DD-PBE0 on HSE06 geometries gives the Li-Ti pair (Li(i)–Ti(Hf)) in m-HfO2 (charge -1, spin 1, about C1 symmetry, nucleus: Ti with 7 O at 2.09 to 2.38 Å and 1 Li at 2.31 Å, part of the defect and with the most spin) (remark: transition-metal guests' couplings missed their lab check; the orbital term is left out, and may be large) a ⁴⁷Ti anisotropic hyperfine coupling b (A∥ = a + 2b) of -3.33 MHz.